{"formula": "MoTe₂", "case": "Sb_Te in a sheet, 12.5% Sb-doped", "xc": "hybrid DFT (HSE06)", "remark": "doubtful", "theoretical widest gap near the Fermi level [eV]": 0.925, "net spin moment of the cell [μB]": 1, "largest spin moment on one atom [μB]": 0.203}
{"formula": "ordered AlP₀.₅As₀.₅", "sg": "P-4m2", "case": "Zn_Al (next to 4 P), 1 in every 16 substituted", "xc": "DFT (LDA)", "theoretical widest gap near the Fermi level [eV]": 1.467, "theoretical gap between filled and empty levels [eV]": 0.000}
{"formula": "Sr₈H₈Br₇Cl", "sg": "P4mm", "case": "well-separated dopants", "xc": "DFT (LDA)", "theoretical widest gap near the Fermi level [eV]": 3.765, "theoretical gap between filled and empty levels [eV]": 3.765}
{"formula": "Sc₄GaYN₆", "sg": "P2/m", "xc": "DFT-PBEsol", "theoretical widest gap near the Fermi level [eV]": 0.269, "theoretical gap between filled and empty levels [eV]": 0.269}